Calculated properties

Sc2CuS2Te2O14 (space group P-1) | SevenNet-l3i5 (machine-learned potential) | bulk modulus: 48 GPa
tetragonal CaLa4Te5 (space group I4/mmm) | DFT-PBEsol | bulk modulus: 57 GPa
trigonal Nb4IrRhAl6 (space group P-3m1) | PET-OMat-S (machine-learned potential) | bulk modulus: 156 GPa
cubic Zr3InB (space group Pm-3m) | HISS | bulk modulus: 129 GPa
rhombohedral Pd3Ni3Ag2AuIn6 (space group R3) | PET-OMat-S (machine-learned potential) | bulk modulus: 97 GPa
monoclinic Ba2SrMg3O6 (space group C2) | DFT-r2SCAN | bulk modulus: 88 GPa
YPd2ZnGa2 (space group P-3m1) | DFT-PBEsol | bulk modulus: 107 GPa
rhombohedral KPtF6 (space group R-3m) | DFT-PBEsol | bulk modulus: 18 GPa
orthorhombic Sn3ZnO4 (space group Amm2) | rVV10 | bulk modulus: 32 GPa
trigonal La2Pt3PdSn2 (space group P3m1) | DFT-PBEsol | bulk modulus: 114 GPa
monoclinic ordered Mg0.125Cd0.25Zn0.625O (space group Pm) | SevenNet-l3i5 (machine-learned potential) | bulk modulus: 119 GPa
trigonal Co2PdNi (space group P3m1) | EAM (force field) | bulk modulus: 167 GPa
rhombohedral Co4Pd2Ni (space group R3m) | MACE-MPA-0 (machine-learned potential) | bulk modulus: 187 GPa
tetragonal CaCu2GeS4 (space group I-42m) | DFT-PBEsol | bulk modulus: 67 GPa
monoclinic Fe2Ir (space group C2/m) | DFT-PBEsol (remark: doubtful: it relaxed to a cell whose proportions differ from the given one's by over 8%) | bulk modulus: 188 GPa
rhombohedral ordered In0.5Ga0.5F3 (space group R-3) | PET-MAD-S 1.6 (machine-learned potential) | bulk modulus: 33 GPa